First-principles data

Crystal, Space group, Theory, Volume [Å³/atom]
Mo2RhPt, Pmmm, PET-MAD-S 1.6 (machine-learned potential), 14.8